Within r2SCAN+D3(BJ), an Y-for-W substitution in 2H-tungsten disulfide (P6<sub>3</sub>/mmc) (substitution level 1/8) (remark: doubtful: the moment doesn't fit the electron count, so bands are partly filled on this k-mesh) is found to have a computed ε(lowest unoccupied) − ε(highest occupied) of 0.000 eV.